Simulation summary

| crystal | space group | system | theory | result |
|---|---|---|---|---|
| tetragonal Mo5Ta7 | P4/mmm | slab: large | DFT-r2SCAN | ΔE_H* (r2SCAN) -0.994 eV |
| SrCu4Si | Cmmm | (110) surface | DFT-r2SCAN | ΔE_H* (r2SCAN) -0.77 eV; ΔE_ads(NH2) at the r²SCAN level -1.01 eV; E_ads(H) − E_ads(NH2) (r²SCAN) 0.24 eV |
| orthorhombic As6Ni10Sr (1 0 0) surface | Pnma | - | DFT-r2SCAN | ΔE_H* (r2SCAN) -0.424 eV |
| tetragonal N5Ti8 | P-4m2 | - | DFT-r2SCAN | ΔE_H* (r2SCAN) -0.871 eV |
| hexagonal RhTe2Zr6 (0001) surface | P-62m | slab: large | DFT-r2SCAN | ΔE_H* (r2SCAN) -0.96 eV |
| tau-B6Ni21Sn2 (1 1 1) surface | - | slab: large | DFT-r2SCAN | ΔE_H* (r2SCAN) -0.78 eV; ΔE_ads(OH) at the r²SCAN level -0.73 eV; E_ads(H) − E_ads(OH) (r²SCAN) -0.05 eV |
| orthorhombic Ni4PSi (1 1 4) surface | Pnma | - | DFT-r2SCAN | ΔE_H* (r2SCAN) -0.68 eV; ΔE_N* (r2SCAN) -0.03 eV; r2SCAN adsorption energy of H relative to that of N -0.654 eV |
| tetragonal Pd5SeSr (0 0 1) surface | P4/mmm | - | DFT-r2SCAN | ΔE_H* (r2SCAN) -0.85 eV; ΔE_ads(CO) at the r²SCAN level -1.691 eV; E_ads(H) − E_ads(CO) (r²SCAN) 0.84 eV |